Calculated properties

In2GaAl2As5 in Cm, (010) surface, 8.3 Å film by PBEsol => mean nearest-neighbour (NN) spacing 2.478 Å, slab thickness between the outermost nuclei 6.941 Å, shortest nearest-neighbor distance 2.429 Å